Computed values

crystal & case & method & remark & Si–N distance (attacked atom to leaving atom) [angstrom] & Si–Cl distance (attacked atom to the molecule's Cl) [angstrom] & d(Cl_molecule–H_transferred) [angstrom] & distance between the leaving-group nitrogen and the transferring hydrogen [angstrom] \\
\hline
hydrogenated amorphous silicon carbonitride (SiCN:H) with 21% H (modelled as Si46N32C26H28) & reaction Si-N + HCl → Si-Cl + H-N of one molecule with one Si-N bond, at one 1.73 Å bond picked as typical, with the attacked Si bonded to 2 N and 2 C, and the leaving N to 3 Si at angles of 121° and 122° to the bond, in the product & r2SCAN+rVV10 & the glass is a bond-switching model; the attacked bond doesn't fully break & 1.85 & 2.69 & 2.64 & 1.04 \\